Simulation summary

Ca2CdO3 (No. 164) | r2SCAN+D4 | lowest zone-centre optic mode frequency (negative when imaginary) 111.7 cm-1 | average high-frequency dielectric constant 3.988 | n∞ (orientational average) 1.997 | optical birefringence (extraordinary minus ordinary) -0.033
Ta2WSiC4 (No. 156), -1.6% biaxial strain in the (0001) plane | DFT-PBEsol | lowest zone-centre optic mode frequency (negative when imaginary) 50.27 cm-1
delta′-Ti2N (I41/amd), -1% biaxial strain in the (001) plane | DFT-HSE06 | lowest zone-centre optic mode frequency (negative when imaginary) 227.3 cm-1
V2Sn (No. 139) | rVV10 | lowest zone-centre optic mode frequency (negative when imaginary) 169.8 cm-1
ordered Ba0.5Sr0.5AgP (No. 164), -3.6% biaxial strain in the (0001) plane, other dimensions held | DFT-r2SCAN | lowest zone-centre optic mode frequency (negative when imaginary) 84.49 cm-1
TiTa2Nb2 (No. 12) | PET-OMAD-S (machine-learned potential) | lowest zone-centre optic mode frequency (negative when imaginary) 76.79 cm-1
CaPdAlSi2 (I-4m2), +2.4% biaxial strain in the (100) plane | DFT-HSE06 | lowest zone-centre optic mode frequency (negative when imaginary) 73.47 cm-1
ordered RbMg0.5Cd0.5F3 (No. 225), +2.25% biaxial strain in the (001) plane | DFT-r2SCAN | lowest zone-centre optic mode frequency (negative when imaginary) 76.71 cm-1 | average high-frequency dielectric constant 2.199 | n∞ (orientational average) 1.483 | optical birefringence (extraordinary minus ordinary) -0.002
La3In2 (No. 71) | DFT-HSE06 | lowest zone-centre optic mode frequency (negative when imaginary) 10.19 cm-1
CaScLi2Ga2 (No. 164) | DFT-r2SCAN | lowest zone-centre optic mode frequency (negative when imaginary) 92.36 cm-1
BeZn3O4 (No. 121), at 2.5 GPa | DFT-r2SCAN | lowest zone-centre optic mode frequency (negative when imaginary) 143.4 cm-1
w-BN (No. 186), +2.25% shear strain between [1-100] and [11-20] | DFT-HSE06 | lowest zone-centre optic mode frequency (negative when imaginary) 486.6 cm-1